1. monoclinic FrBi5S8 in C2/m, no. 12: r²SCAN+rVV10 nearest neighbours (Bi–S) 2.73 Å, nearest neighbours (Fr–S) 3.76 Å
2. rhombohedral Ca2Pt3Ge in R-3m, no. 166: DFT-r2SCAN nearest neighbours (Pt–Ge) 2.61 Å, nearest neighbours (Ca–Pt) 3.03 Å
3. monoclinic Sr6BiSb2I3 in C2/m, no. 12: r²SCAN+rVV10 nearest neighbours (Sr–Sb) 3.25 Å, nearest neighbours (Sr–Bi) 3.28 Å, nearest neighbours (Sr–I) 3.56 Å
4. TiCo2Ga5 in I4/mmm: DFT-r2SCAN nearest neighbours (Co–Ga) 2.38 Å, nearest neighbours (Ti–Ga) 2.73 Å
5. monoclinic NiAsSe in P2_1/c, no. 14: DFT-r2SCAN nearest neighbours (Ni–As) 2.38 Å, nearest neighbours (Ni–Se) 2.41 Å
6. trigonal CaYIrO6 in P-31c, no. 163: DFT-r2SCAN nearest neighbours (Ir–O) 1.90 Å, nearest neighbours (Y–O) 2.24 Å, nearest neighbours (Ca–O) 2.37 Å
7. trigonal Sr2YSe3 in P-3m1, no. 164: r²SCAN+rVV10 nearest neighbours (Y–Se) 2.93 Å, nearest neighbours (Sr–Se) 3.06 Å
8. monoclinic FrV5Te8 in C2/m, no. 12: r²SCAN+rVV10 nearest neighbours (V–Te) 2.66 Å, nearest neighbours (Fr–Te) 3.80 Å
9. trigonal Ni2SnSe3 in P-3m1, no. 164: DFT-r2SCAN nearest neighbours (Ni–Se) 2.36 Å, nearest neighbours (Ni–Sn) 2.74 Å
10. C12H14O4S in P21: r²SCAN+rVV10 nearest neighbours (C–H) 1.08 Å, nearest neighbours (C–O) 1.21 Å, nearest neighbours (C–C) 1.39 Å, nearest neighbours (O–S) 1.44 Å
11. monoclinic Nb3Te4 in C2/m, no. 12: DFT-r2SCAN nearest neighbours (Nb–Te) 2.75 Å
12. monoclinic LaRhTiO6 in C2, no. 5: DFT-r2SCAN nearest neighbours (Rh–O) 1.85 Å, nearest neighbours (Ti–O) 1.85 Å, nearest neighbours (La–O) 2.39 Å